DFT results

With MACE-MPA-0 (machine-learned potential), we obtain for In2MnCdF6 (Fm-3m) (on the lattice of In2MnZnF6) a frequency of the lowest Γ-point optical mode (negative values denote imaginary frequencies) of -70.93 1/cm.